First-principles data

Ta₅RuGe₂ [P4̄m2]
functional: r²SCAN+D3(BJ)-ATM
ΔHf: -0.30 eV atom⁻¹

In₃Se₂S [P3m1]
functional: DFT-LDA
remark: doubtful: the gap is so narrow that the bands may be inverted
direction-averaged hole mass mh (harmonic mean): 0.101 m_0

MgZn₂Cl₆ [C2/m], -1.5% (001) biaxial strain
functional: r²SCAN+rVV10
volume per atom: 21.0 Å3/atom

Hg₄CdSe₄Te [Imm2]
functional: DFT (r2SCAN)
volume per atom: 30.7 Å3/atom